## W solute at the Σ9 (114)[1-10] STGB in bcc Mo, taking the place of molybdenum atoms, 1.19 solute atoms per square nanometre
DFT (r2SCAN) results
remark: the solute's site lies off the boundary plane
shortest W-Mo distance: 2.69 Å
Bader charge of the W solute: -0.12 e
expansion normal to the boundary, relative to the clean one: 0.00 Å